Simulation summary

compound & space group & theory & result \\
\hline
hexagonal CaCrGe$_{3}$ & P6$_{3}$/mmc, hexagonal & r²SCAN & elastic constant (C11) 151 GPa; elastic constant (C12) 62.4 GPa; elastic constant (C13) 32.0 GPa; elastic constant (C33) 105 GPa; elastic constant (C44) 55.1 GPa \\
rhombohedral Rb$_{3}$Sc(OH)$_{6}$ & R$\bar{3}$c, rhombohedral & r²SCAN & mean Bader charge (Rb) 0.87 e; mean Bader charge (Sc) 2.15 e; mean Bader charge (O) -1.30 e; mean Bader charge (H) 0.51 e \\
triclinic CsIn$_{2}$MoF$_{8}$ & P$\bar{1}$, triclinic & r2SCAN+U & hole mass (at 14° from [1−10]) 30 m_e \\
hexagonal TbGa$_{2}$ & P6/mmm, hexagonal & r²SCAN & unscreened plasma energy of free electrons 4.83 eV; least unscreened plasma energy over polarisations 4.28 eV; lowest plasmon 14.18 eV; sunlight absorbed by an opaque piece 50 %; daylight through a 10 nm film 28 %; width of hyperbolic range 0.00 eV \\
monoclinic vanadium(IV) oxide (VO$_{2}$) & C2/m, monoclinic & r2SCAN+U & electrons per atom (filled shells, V 3d) 2.9; band centre from the valence band top (filled shells, V 3d) -3.97 eV; electrons per atom (filled shells, O 2p) 4.9; band centre from the valence band top (filled shells, O 2p) -4.27 eV \\
SrMgPd5P2 & P4/mmm & r²SCAN & unscreened plasma energy of free electrons 3.45 eV; least unscreened plasma energy over polarisations 3.30 eV; lowest plasmon 13.69 eV; plasmonic quality −ε1/ε2 at 633 nm 0.42; sunlight absorbed by an opaque piece 39 %; daylight through a 10 nm film 26 % \\
tetragonal ScZrPdZn & P4mm, tetragonal & r²SCAN & resistivity times mean free path along worst axis 21.8 ×10⁻¹⁶ Ω m² \\
tetragonal ScCoBN & P4/nmm, tetragonal & r²SCAN & permittivity at 633 nm (ε1) 3.7; permittivity at 633 nm (ε2) 14 \\